{"compound": "titanium disilicide", "space_group": "Cmcm", "system": "chlorine hopping between interstitial positions, migration through the Si site with Cl kicking out its occupant, in the [001] direction of maximum diffusivity, HCl/H2 atmosphere at 1 bar per gas, extrapolated from infinite dilution without compound formation", "method": "r²SCAN+rVV10 + harmonic transition-state theory on rescaled r²SCAN geometries and vibrations", "remark": "not checked against measurements; one hop wasn't confirmed by a DFT saddle, so a barrier may be higher; reaching this path from the most stable site may cost more", "log10 of the permeability in atoms/(m s) (100 °C)": -87.8, "log10 of the permeability in atoms/(m s) (400 °C)": -40.9, "log10 of the permeability in atoms/(m s) (800 °C)": -19.1}
{"compound": "tungsten monocarbide", "space_group": "P-6m2", "system": "oxygen hopping between interstitial positions, direction of maximum diffusivity, only weakly anisotropic, in 1 bar H2O + 1 bar H2, extrapolated from the dilute limit ignoring compound formation", "method": "PBEsol + harmonic transition-state theory on rescaled r²SCAN geometries and vibrations", "remark": "not checked against measurements; a lower path may have been missed", "log10 of the permeability in atoms/(m s) (100 °C)": -78.6, "log10 of the permeability in atoms/(m s) (400 °C)": -34.3, "log10 of the permeability in atoms/(m s) (800 °C)": -13.7}
{"compound": "tungsten silicide", "space_group": "I4/mmm", "system": "chlorine hopping between interstitial positions, in the (001) plane, along the fastest direction, HCl and H2 at 1 bar each, hypothetical dilute solid solution with no compound phases", "method": "PBEsol + harmonic transition-state theory on rescaled r²SCAN geometries and vibrations", "remark": "not checked against measurements", "log10 of the permeability in atoms/(m s) (100 °C)": -128.7, "log10 of the permeability in atoms/(m s) (400 °C)": -63.7, "log10 of the permeability in atoms/(m s) (800 °C)": -33.5}
{"compound": "platinum dialuminide", "space_group": "Fm-3m", "system": "iodine hopping between interstitial positions, lowest-energy state has I occupying a Pt site with that Pt displaced, I2 partial pressure 1 bar, assuming dilute solution and no compound", "method": "r²SCAN+rVV10 + harmonic transition-state theory on rescaled r²SCAN geometries and vibrations", "remark": "not checked against measurements; the lowest interstitial has a host atom off its site, which may take a high barrier to reach; in the undisturbed crystal it would dissolve less, bind to vacancies much more strongly and perhaps move faster", "log10 of the permeability in atoms/(m s) (100 °C)": -44.6, "log10 of the permeability in atoms/(m s) (400 °C)": -16.5, "log10 of the permeability in atoms/(m s) (800 °C)": -3.5}
{"compound": "cobalt disilicide", "space_group": "Fm-3m", "system": "phosphorus hopping between interstitial positions, P_Co at rest (Co ejected), p(PH3) = p(H2) = 1 bar, infinite dilution, compound formation suppressed", "method": "r²SCAN + harmonic transition-state theory", "remark": "not checked against measurements; reaching this path from the most stable site may cost more", "log10 of the permeability in atoms/(m s) (100 °C)": -29.8, "log10 of the permeability in atoms/(m s) (400 °C)": -6.1, "log10 of the permeability in atoms/(m s) (800 °C)": 5.1}
{"compound": "molybdenum mononitride", "space_group": "Pnma", "system": "phosphorus hopping between interstitial positions, parallel to [001], the direction of highest diffusivity, in 1 bar PH3 + 1 bar H2, treated as a dilute solid solution with no compound phases, at equilibrium P replaces one N and pushes it off its site", "method": "r²SCAN + harmonic transition-state theory", "remark": "not checked against measurements; the defect's cell may have distorted, which slightly raises its energy; the small cell strains the interstitial, raising its energy; the small cell strains the saddle, raising its energy; one saddle of the network is mostly a move of host atoms, with an assumed prefactor; a lower path may have been missed; reaching this path from the most stable site may cost more", "log10 of the permeability in atoms/(m s) (100 °C)": -82.3, "log10 of the permeability in atoms/(m s) (400 °C)": -35.4, "log10 of the permeability in atoms/(m s) (800 °C)": -13.6}
{"compound": "elemental tantalum", "space_group": "Im-3m", "system": "nitrogen hopping between interstitial positions, NH3 and H2 partial pressures of 1 bar each, dilute-solution approximation, compound formation neglected", "method": "r²SCAN+rVV10 + harmonic transition-state theory on rescaled r²SCAN geometries and vibrations", "remark": "the same calculation in r2SCAN missed its lab check on diffusivities; beyond the dilute limit, so only a formal value", "log10 of the permeability in atoms/(m s) (100 °C)": 35.6, "log10 of the permeability in atoms/(m s) (400 °C)": 30.3, "log10 of the permeability in atoms/(m s) (800 °C)": 28.1}
{"compound": "rhodium monosilicide", "space_group": "Pnma", "system": "phosphorus hopping between interstitial positions, parallel to [010], the direction of highest diffusivity, in 1 bar PH3 + 1 bar H2, treated as a dilute solid solution with no compound phases, at equilibrium P replaces one Si and pushes it off its site", "method": "RPBE + harmonic transition-state theory on rescaled r²SCAN geometries and vibrations", "remark": "not checked against measurements; the lowest interstitial has a host atom off its site, which may take a high barrier to reach; in the undisturbed crystal it would dissolve less, bind to vacancies more strongly and perhaps move faster; one saddle of the network is mostly a move of host atoms, with an assumed prefactor; one hop wasn't confirmed by a DFT saddle, so a barrier may be higher; reaching this path from the most stable site may cost more", "log10 of the permeability in atoms/(m s) (100 °C)": -24.1, "log10 of the permeability in atoms/(m s) (400 °C)": -3.4, "log10 of the permeability in atoms/(m s) (800 °C)": 6.3}
{"compound": "AlTiN2", "space_group": "I41/amd", "system": "chlorine hopping between interstitial positions, stable site: Cl in place of N, N pushed out, fastest path inside the (001) plane, 1 bar partial pressure of both HCl and H2, dilute, no compound forming", "method": "r²SCAN+rVV10 + harmonic transition-state theory on rescaled r²SCAN geometries and vibrations", "remark": "not checked against measurements; the small cell strains the interstitial, raising its energy; the small cell strains the saddle, raising its energy; a lower path may have been missed", "log10 of the permeability in atoms/(m s) (100 °C)": -145.9, "log10 of the permeability in atoms/(m s) (400 °C)": -73.5, "log10 of the permeability in atoms/(m s) (800 °C)": -39.9}
{"compound": "dinickel silicide", "space_group": "Pnma", "system": "argon hopping between interstitial positions, at rest Ar takes a site of Si and pushes that atom out, fastest direction [010], 1 bar Ar, dilute limit, no compound formation", "method": "PBEsol + harmonic transition-state theory on rescaled r²SCAN geometries and vibrations", "remark": "not checked against measurements; the whole cell distorts with the interstitial, so it may depend much on the cell's size; the small cell strains the interstitial, raising its energy; the small cell strains the saddle, raising its energy; one hop wasn't confirmed by a DFT saddle, so a barrier may be higher; a lower path may have been missed; reaching this path from the most stable site may cost more", "log10 of the permeability in atoms/(m s) (100 °C)": -141.3, "log10 of the permeability in atoms/(m s) (400 °C)": -71.7, "log10 of the permeability in atoms/(m s) (800 °C)": -39.3}
{"compound": "platinum", "space_group": "Fm-3m", "system": "helium hopping between interstitial positions, at 1 bar He, assuming a dilute solution and no compound formation", "method": "RPBE + harmonic transition-state theory on rescaled r²SCAN geometries and vibrations", "remark": "not checked against measurements; run without spin, though r2SCAN would give the crystal moments; in at least one functional the barrier is too small to resolve; rough, as the barrier is comparable to kT", "log10 of the permeability in atoms/(m s) (100 °C)": -51.7, "log10 of the permeability in atoms/(m s) (400 °C)": -21.3, "log10 of the permeability in atoms/(m s) (800 °C)": -7.2}